First-principles data

a shorted capacitor of polar (Pca21) Hf0.5Zr0.5O2 (111) between Ru(0001) electrodes, 6 cation planes thick, ordered alloy, hcp Ru strained to fit the film, abrupt single-domain model, polarization counted from cubic fluorite, polarized from bottom to top, with one O vacancy just above cation plane 4 from the bottom (by its place in the cubic fluorite), on a site that is fourfold in the bulk, one per 45 Å², neutral cell; PBEsol with a finer k-mesh on r²SCAN+rVV10 geometries (remark: not checked against measurements); vacancy formation energy (relative to O2 at 0 K, uncorrected) 5.99 eV
MFM capacitor at V = 0 (film: Pca21 Hf$_{0.5}$Zr$_{0.5}$O$_{2}$ (001), both electrodes: TiN (111) with Ti termination), 8 cation planes thick, ordered alloy, rock-salt TiN strained to fit the film, abrupt single-domain model, polarization counted from cubic fluorite, polarized from bottom to top, with one O vacancy between cation planes 6 and 7 from the bottom, on a site that is threefold in the bulk, one per 79 Å², neutral cell; spin-polarized r²SCAN+rVV10 on geometries relaxed without spin (remark: not checked against measurements; the film became distorted at an interface); vacancy formation energy (relative to O2 at 0 K, uncorrected) 6.44 eV
a shorted capacitor of polar (Pca21) Hf0.5Zr0.5O2 (001) between O-ended RuO2(100) electrodes, 8 cation planes thick, ordered alloy, rutile RuO2 strained to fit the film, abrupt single-domain model, polarization counted from cubic fluorite, polarized from bottom to top, with one O vacancy in the outermost layer at the bottom interface, one per 79 Å², neutral cell; LDA on r²SCAN+rVV10 geometries (remark: not checked against measurements; an energy is sensitive to spin; the film became distorted at an interface); vacancy formation energy (relative to O2 at 0 K, uncorrected) 2.36 eV
ferroelectric Pca2_1 Hf$_{0.5}$Zr$_{0.5}$O$_{2}$(001) film sandwiched between Mo(110) electrodes under short-circuit conditions, 8 cation planes thick, ordered alloy, bcc Mo strained to fit the film, abrupt single-domain model, polarization counted from cubic fluorite, polarized from bottom to top, with one O vacancy between cation planes 1 and 2 from the bottom, on a site that is fourfold in the bulk, one per 79 Å², neutral cell; PBEsol on r²SCAN+rVV10 geometries (remark: not checked against measurements; the defect is spread over several sites); vacancy formation energy (relative to O2 at 0 K, uncorrected) 5.55 eV
a shorted capacitor of polar (Pca21) Hf0.5Zr0.5O2 (111) between Rh(111) electrodes, 6 cation planes thick, ordered alloy, fcc Rh strained to fit the film, abrupt single-domain model, polarization counted from cubic fluorite, polarized from bottom to top, with one O vacancy just under cation plane 6 from the bottom (by its place in the cubic fluorite), on a site that is threefold in the bulk, one per 45 Å², neutral cell; r²SCAN+rVV10 (remark: not checked against measurements); vacancy formation energy (relative to O2 at 0 K, uncorrected) 4.90 eV; number of electrons that the defect gives the bottom electrode's own atoms (Bader) 0.09; number of electrons that the defect gives the top electrode's own atoms (Bader) 0.61
ferroelectric Pca2_1 Hf$_{0.5}$Zr$_{0.5}$O$_{2}$(001) film sandwiched between Ir(110) electrodes under short-circuit conditions, 8 cation planes thick, ordered alloy, fcc Ir strained to fit the film, abrupt single-domain model, polarization counted from cubic fluorite, polarized from bottom to top, with one O vacancy in the outermost layer at the bottom interface, one per 79 Å², neutral cell; r²SCAN+rVV10 (remark: not checked against measurements); vacancy formation energy (relative to O2 at 0 K, uncorrected) 3.41 eV; number of electrons that the defect gives the bottom electrode's own atoms (Bader) 0.83; number of electrons that the defect gives the top electrode's own atoms (Bader) 0.02